OH-terminated amorphous Ta2O5 (4.7 OH/nm²), reaction O-Zr(NMe2)3* + H2O → O-Zr(NMe2)2(OH)* + HNMe2 (co-reactant's ligand exchange; following O-H* + Zr(NMe2)4 → O-Zr(NMe2)3* + HNMe2; the grafted Zr is bonded to two O and one OH of the surface), 1.27 nm² slab cell / r2SCAN+rVV10 (remark: one patch of a glass that a learned potential made; the reference surface relaxed to a lower form; the starting fragment isn't quite the equation's) / Bader charge of the reacting Zr atom at the transition state 2.57 e / Bader charge of the reacting N atom at the transition state -1.22 e / Bader charge of the reacting O atom at the transition state -1.23 e / Bader charge of the reacting H atom at the transition state 0.60 e
hydroxylated hexagonal La2O3(0001), with 10.0 OH per nm², reaction O-Zr(NMe2)3* + H2O → O-Zr(NMe2)2(OH)* + HNMe2 (co-reactant's ligand exchange; following O-H* + Zr(NMe2)4 → O-Zr(NMe2)3* + HNMe2; the grafted Zr is bonded to one O and two OH of the surface), 1.20 nm² cell / r2SCAN+rVV10 (remark: the saddle covers only a later part of the step) / Bader charge of the reacting Zr atom at the transition state 2.55 e / Bader charge of the reacting N atom at the transition state -1.09 e / Bader charge of the reacting O atom at the transition state -1.27 e / Bader charge of the reacting H atom at the transition state 0.39 e